[r2SCAN meta-GGA] NiCo₂Mn (space group No. 225): largest local moment = 3.26 μ_B, magnetic polarization J = 1.94 T, abs((N_↑ − N_↓)/(N_↑ + N_↓)) at EF = 70 %, ferromagnetic stabilization energy relative to the lowest competing magnetic order = 134.3 meV per magnetic atom